Simulation summary

| Compound | Space group | Functional | c13 [GPa] | c33 [GPa] | c44 [GPa] | Isotropic Poisson ratio (VRH) | Speed of sound (longitudinal, polycrystalline) [km/s] | Shear sound speed (polycrystalline) [km/s] |
|---|---|---|---|---|---|---|---|---|
| tetragonal WRh2 | I4/mmm, no. 139 | HSE12s | 196.8 | 495.6 | 170.4 | 0.289 | 5.722 | 3.116 |